Mg3WAs3 (space group Cmcm) by HSE12s → electronic DOS in a window of about ±0.4 eV centered on the Fermi energy 0.281 states/eV per atom
BN (space group Fmm2, No. 42), +5.4% shear strain between [001] and [010] by HSE06+BSE → lowest direct exciton binding energy 0.752 eV, photon energy of the first optically allowed exciton resonance 5.075 eV, refractive index n at 589 nm with electron-hole interaction 2.194; vs lab value: unstrained BN (hexagonal, P63/mmc): exciton binding energy = 130 meV, or 0.13 eV; unstrained BN (phase not stated): refractive index = 2.1